Computed values

crystal  symmetry  system  functional  remark  result
monoclinic ZrO2  P21/c  Ti on Zr's site next to a vacancy of O, in its lowest form at each charge  DD-r2SCAN  the supercell may bias an open shell's anisotropy; not checked against measurements  lowest principal value of the elastic dipole (positive if it expands the crystal) (charge 0) -8.4 eV; middle principal value of the elastic dipole (positive if it expands the crystal) (charge 0) -4.8 eV; highest principal value of the elastic dipole (positive if it expands the crystal) (charge 0) -3.1 eV
titanium nitride  Fm-3m  adsorbed atomic H on the (100) surface, bulk-terminated stepped (501) surface, step edge along [010], terrace width 10.5 Å, one H per 8.4 Å of step length, step site coordinated to 1 Ti at the foot of the step and 1 Ti at the step edge  GGA-PBEsol  converged only to about 0.04 eV  change in the work function from the clean surface's 0.29 eV
La2Si2O7 glass  -  one Ne atom, at one cell's bottleneck, in a ring of 2 La, 3 Si and 5 O atoms, centred 0.88 Å from the nearest atom of the undisturbed glass, closest contact Ne to Si 2.48 Å  r2SCAN on r2SCAN+rVV10 geometries  not checked against measurements; a learned potential made the glass; bonds of the glass change  barrier to permeation (highest point of the easiest path through the glass, relative to the free gas) 1.46 eV; barrier to diffusion (highest point of the easiest path through the glass, relative to the lowest site) 1.45 eV
(110) facet of NiF2  -  top Ni atom (originally bonded to 5 F) carrying 2 NMe2 (the surface has 2 F fewer), cell area 1.20 nm²  r2SCAN+rVV10  -  Bader charge of the Ni atom 1.18 e; total Bader charge of the ligands -0.87 e; outward displacement of the Ni atom 1.94 Å; length of the Ni atom's shortest bond to the surface 1.98 Å; number of the Ni atom's remaining bonds to the surface 2
interstitial H near the interface of HfO2/SiO2 on Si(001)  -  2.8 Å into the amorphous SiO2 from interface 3, the second interface of SiO2 with HfO2, bonded to 1 O at charge +1, bonded to 1 Hf at charge -1, Fermi level at the VBM of Si, against H2 molecules  HISS  one site in one model; not checked against measurements  formation energy (charge +1) -0.28 eV; formation energy (charge -1) 1.48 eV
thermal ALD of Mo5Si3 on Si-terminated Mo5Si3(110) from MoCl4, then SiH3CH3  -  doses: 10 Pa for 2 s then 100 Pa for 10 s, with 5 s purges  a mean-field microkinetic model on rev-vdW-DF2 (worse than guessing on published processes)  this model missed its lab check; some by-products' volatility is assumed; saturation is unsure, as dense layers rebuild the surface; no growth of Mo5Si3, with solid C favoured; that may be false, as this functional puts deposition too far uphill; not yet steady  net Mo growth per cycle (200 °C) 0.00 atoms/nm²; net Si growth per cycle (200 °C) 0.051 atoms/nm²
aqueous H2O2 oxidation of the Ge–H bond in the SiGe model cluster Ge(GeH3)(SiH3)2–H  -  microsolvated by 3 additional waters, 1 mol/L etchant, concerted oxidation  ωB97M-V/C-PCM//B3LYP-D4  this method missed its lab check; B3LYP-D4 and ωB97M-V disagree, so the saddle may be misplaced; probably too high, as this functional overestimates saddles with a long O-O bond; ωB97M-V's barriers for Ge and SiGe are far above those from measured etch rates  Gibbs energy barrier at 25 °C (largest rise from the reactants or any minimum reached first) 169.7 kJ/mol; log10 of the Eyring rate per bond in s⁻¹ (25 °C, 1 mol/L of etchant) -16.9
non-crystalline Ga-Zn oxide of metal composition Ga:Zn = 1:5  -  O atom (bonded to 4 Zn; 2.46 Å from the defect) at an O vacancy holding one H (charge -1; as H on metal; the missing O was bonded to 1 Ga and 3 Zn; nearest metals Ga at 1.6 Å, Zn at 1.7 Å, Zn at 2.1 Å, Zn at 2.2 Å and Zn at 3.0 Å)  r²SCAN  such values missed their lab check; a learned potential made the glass; it may ionize in a larger cell; metals trap two of the electrons, and in HSE06 such forms are almost never as stable as charge +1  quadrupole coupling C_Q of ¹⁷O 2.36 MHz; field-gradient asymmetry η 0.87
baddeleyite-type hafnium oxide  -  complex of Al replacing Hf and Nb replacing Hf, charge +1, spin 1/2, about C1 symmetry, nucleus: O with 1 Al at 2.07 Å and 2 Hf at 2.28 to 2.32 Å, with the most spin  PBEsol on HSE06 geometries  a lower, rearranged state exists  isotropic ¹⁷O hyperfine coupling a -23.6 MHz; axial ¹⁷O hyperfine coupling b (A∥ = a + 2b) -86.3 MHz; quadrupole coupling eQVzz/h of ¹⁷O -8.41 MHz; net spin on the atom (in its Voronoi cell) 0.595 electrons
amorphous In-Ga-Zn-O (In:Ga:Zn = 1:1:2)  -  Zn atom (bonded to 3 O and 1 H; to 4 O without the defect; 1.87 Å from the defect) at an O vacancy holding one H (charge +1; as H on metal; the missing O was bonded to 2 Ga and 1 Zn; nearest metals Ga at 1.7 Å, Zn at 2.1 Å, Ga at 2.4 Å, Zn at 3.5 Å and Zn at 3.6 Å)  r²SCAN  such values missed their lab check; a learned potential made the glass  quadrupole coupling C_Q of ⁶⁷Zn 22.1 MHz; field-gradient asymmetry η 0.29
graphene (free-standing) with a six-atom, single-ring hole whose 6 rim atoms each bear one H, plus one Se atom  -  -  HSE06-D3(BJ) on r2SCAN+rVV10 geometries  r2SCAN+rVV10 missed the one such barrier measured; the atom probably desorbs more easily than it passes; partly strain, at r2SCAN+rVV10's lattice constant  barrier to pass through the sheet from where it lands 1.39 eV
Si-O bond breaking by HF(aq) in SiO2 modeled as a SiF3-OSiH3 cluster  -  associative pathway, 6 additional explicit waters, etchant concentration 1 mol/L  r2SCAN-D4/SMD//B3LYP-D4  this method missed its lab check; rough, as its top isn't a saddle  Gibbs energy barrier at 25 °C (largest rise from the reactants or any minimum reached first) 26.3 kJ/mol; log10 of the Eyring rate per bond in s⁻¹ (25 °C, 1 mol/L of etchant) 8.2